Computed values

vacant O site near the boundary between non-crystalline Al2O3 and non-crystalline SiO2 (4.1 Å from interface 2 in a-Al2O3, coordinated by 3 Al) was studied in HISS (remark: one site in one model; includes a wider rearrangement of the stack; not converged with the cell's size; an unsure charge correction; a lower structure may be missing; the same calculation in HSE06 missed its lab check), where its transition level above valence band of amorphous Al2O3 (+2/0) equals 4.93 eV.